Simulation summary

According to HSE06, a Cd-on-Mg substitution in MgZnO2 (Pmc2_1) (chemically ordered alloy) has an only stable charge of 0.00 e.